B4 N3 P1 (P-43m) by PET-OMAD-S (machine-learned potential) → bulk elastic modulus 280 GPa
As2 In3 P1 (P3m1) by PBE → bulk elastic modulus 52 GPa
HfZrSn2O8 (P2) by MACE-MPA-0 (machine-learned potential) → bulk elastic modulus 154 GPa
Zr2Si (R-3m) by rev-vdW-DF2 → bulk elastic modulus 99 GPa